First-principles data

1. first transition state in the aqueous cleavage of the Si-N bond of Si(NH2)3-NHSiH3 (a cluster model of silicon nitride) by H3PO4 with H3O⁺, 3 further explicit waters, etchant at 1 mol/L, its parts already together, associative path; at this point: Si-O forms: ωB97M-V/SMD//B3LYP-D4 Si(central)–N(leaving) Wiberg index 0.90, IAO charge on the central Si atom 1.78 e, IAO charge on the leaving N -1.16 e, Wiberg index of the developing Si···O bond 0.16
2. third intermediate in the aqueous cleavage of the Si-N bond of Si(NH2)3-NH2 (a cluster model of silicon nitride) by H3PO4 with H3O⁺, 3 further explicit waters, etchant at 1 mol/L, its parts already together, associative path; at this point: adduct: ωB97M-V/SMD//B3LYP-D4 Si(central)–N(leaving) Wiberg index 0.46, IAO charge on the central Si atom 1.76 e, IAO charge on the leaving N -0.76 e, Wiberg bond index (WBI) for the new Si-O bond 0.76
3. second transition state in the aqueous cleavage of the Si-N bond of Si(NH2)3-N(SiH3)2 (a cluster model of silicon nitride) by F⁻ with NH4⁺, 3 further explicit waters, etchant at 1 mol/L, its parts already together, associative path; at this point: H transfer: ωB97M-V/SMD//B3LYP-D4 Si(central)–N(leaving) Wiberg index 0.65, IAO charge on the central Si atom 1.72 e, IAO charge on the leaving N -1.33 e
4. fourth transition state in the aqueous cleavage of the Si-N bond of Si(NHSiH3)2(OH)-NHSiH3 (a cluster model of silicon nitride) by water (helped by ethylenediamine), 3 further explicit waters, etchant at 1 mol/L, associative path; at this point: Si-N breaks: ωB97M-V/SMD//B3LYP-D4 Si(central)–N(leaving) Wiberg index 0.21, IAO charge on the central Si atom 1.77 e, IAO charge on the leaving N -0.97 e